First-principles data

1. triclinic Y₆NiI₁₀ in P-1, no. 2, Ti_Y defect (site 1 of 3), 1 in 12: PET-OMat-S (machine-learned potential) substitution energy 1.85 eV